Simulation summary

chalcopyrite AgAlS2, Pt_Al, 1 out of 10
functional: HSE06 hybrid DFT
computed max. energy gap near E_F: 1.226 eV
computed gap between the highest occupied and lowest unoccupied levels: 1.084 eV
M_tot per cell: 3 μ_B
largest local magnetic moment (spin contribution): 1.155 μ_B
experiment: undoped AgAlS2 (chalcopyrite, I-42d): band gap 3.13 eV

Pd3CuGa2 (space group Ibam), (010) surface, 13.1 Å film
functional: HSE12s
computed energy gap: 0.00 eV

Ti3Se (space group Cmcm), (010) surface, 9.4 Å film
functional: r²SCAN+D3(BJ)-ATM
D(E) averaged from about 0.2 eV below to about 0.2 eV above E_F: 1.087 states/eV per atom

SrAuP (strontium gold phosphide) (space group P-6m2), (11-20) facet, 4.3 Å slab
functional: DFT (PBEsol)
surface energy σ: 0.92 J/m2

Ca3AuIn3Ge2 (calcium gold indium germanide) (space group P31m), H_i×, vs. pure elements, 27 atoms/cell
functional: SCAN+rVV10
remark: doubtful: it includes the strain energy of another functional's geometry
energy of formation: 0.44 eV

CdZn7S6Se2 (space group P1), Te_Se (next to 4 Zn), 1 out of 4
functional: MS0
computed max. energy gap near E_F: 1.765 eV
computed gap between the highest occupied and lowest unoccupied levels: 1.765 eV

NbW3S6Se2 (space group Imm2), vanadium dopant on a tungsten site (next to 6 S), 1 out of 6
functional: rVV10
D(E) averaged from about 0.4 eV below to about 0.4 eV above E_F: 0.401 states/eV per atom

Ru (space group R-3m), neutral Ru vacancy (site 2 of 2), 36-atom cell
functional: SOGGA
D(E) averaged from about 0.4 eV below to about 0.4 eV above E_F: 0.924 states/eV per atom

intermetallic Ti3Fe8Al (space group P3m1), Mn_Ti (next to 1 Al, 12 Fe and 3 Ti), 1 out of 9
functional: optPBE-vdW
remark: doubtful: it includes the strain energy of another functional's geometry
substitution energy: 1.23 eV

Hf2Ti3Al2C3 (hafnium titanium aluminum carbide) (space group R-3m), Va_C× (next to 6 Ti), 40-atom supercell
functional: vdW-DF2
D(E) averaged from about 0.4 eV below to about 0.4 eV above E_F: 0.433 states/eV per atom

TiCo (space group Pm-3m), Li substituting for Co, 1 in 16
functional: PET-OMat-S (machine-learned potential)
substitution energy: 1.14 eV

HgZn4Te5 (mercury zinc telluride) (space group I-4m2), (100) facet, 8.7 Å slab
functional: WC
electron affinity: 3.53 eV